formula; space group; case; theory; result
ordered Ge0.125Si0.875; #8; point defect Al_Si (site 4 of 7), x_Al = 1.59%; DFT (r2SCAN); "lattice constant a 12.84 Å; lattice constant b 3.871 Å; lattice constant c 6.706 Å; mean distance from the doped site to its 4 nearest neighbours 2.429 Å; change in volume per atom 0.372 %"
CdZnTe2; P3m1; Hg substituting for Cd (site 3 of 3), 1 in 12; DFT-PBEsol; "theoretical widest gap near the Fermi level 0.658 eV; theoretical gap between filled and empty levels 0.658 eV"
TiTaNb2N4; P3m1; under +1.5% of biaxial strain in the (0001) plane; DFT-PBE; density of states within about 0.4 eV of the Fermi level 0.319 states/eV per atom
Ag-Cu-Sn compound AgCu2Sn; #187; -; DFT-PBEsol; volume 17.3 Å³ per atom